Task: estimate the r²SCAN result for NbRhPdCu in I4̄m2.
Answer: CIELAB lightness 80, CIELAB a* 3, CIELAB yellow-blue coordinate b* 1 and C* 3

Task: estimate the r2SCAN+rVV10 shifted to the HSE06 gap result for C₁₀H₉I₃N₂ in P1̄.
Answer: refractive index at 589 nm in a direction 22° from the a axis 1.76, n (λ = 589 nm, E at 39° to c) 2.07 and refractive index at 589 nm in a direction 4° from the b axis 4.30

Q: What does r2SCAN+U give for CuMnNp2O8 in P-1?
A: The spin splitting between the valence band edges is 0.16 eV and the E_CBM(opposite spin) − E_CBM is 0.03 eV.

Q: What does r2SCAN+U give for PbFeMo₂O₈ in C2/m?
A: The magnetic moment on the iron atom is 3.48 μB.